Computed values

- LiSrBi (space group Pnma), neutral Bi interstitial, 24-atom cell, from the pure elements: MACE-MPA-0+D3(BJ) (machine-learned potential) energy of formation 2.37 eV
- VPdTe₄, substitutional Bi impurity at the vanadium site (Bi_V) in a sheet, 1 out of 6: LDA (remark: doubtful) vacuum work function 4.88 eV
- Ga2Sn2Bi (space group I4/mmm): WC density of states N(E) averaged over approximately EF ± 0.2 eV 0.573 states/eV per atom
- K₄ZnSb₂ (space group R3̄m), (101̄0) slab, 8.6 Å thick film: HISS+SOC VBM depth below vacuum 2.58 eV
- Ni2Au3CuSn6 (space group P-3m1), neutral Cu-on-Sn antisite (site 2 of 3), 36-atom cell: r2SCAN average outward breathing displacement of the defect's nearest neighbours -0.051 Å, maximum displacement of a host atom from its unrelaxed position 0.127 Å
- Cd₃Zn₂S₃Se₂ (space group Imm2), neutral missing Cd atom (VCd) (next to 2 S and 2 Se), 30-site supercell, all Δμ = 0 relative to the elemental phases: HSE06 (remark: doubtful: it includes the strain energy of another functional's geometry) energy of formation 3.42 eV
- Mg2Y3Au3In (space group Amm2), (010) surface, 19.5 Å film: r2SCAN mean distance to the closest neighbouring atom 2.862 Å, extent of the slab's atomic coordinates along the surface normal 18.21 Å, min. internuclear distance 2.718 Å
- Ta₂W (space group Cmcm), (001) slab, 9.2 Å thick film: r2SCAN vacuum work function 4.92 eV
- HfZrSSe3, sheet: r2SCAN-L EA 4.98 eV
- FePd6In (space group P4/mmm), Ru substituting for Fe, 1 in 4: PET-OMat-S (machine-learned potential) ΔE_sub 1.13 eV
- K₂CdGeSe₄, slab model of the (100) surface, slab thickness of about 8 Å, indexed in the ordered cell, Se atoms nearest the surface replaced with Te: LDA VBM depth below vacuum 5.37 eV
- InGa₃N₂As₂ (space group Cmm2): vdW-DF2 density of states N(E) averaged over approximately EF ± 0.4 eV 0.134 states/eV per atom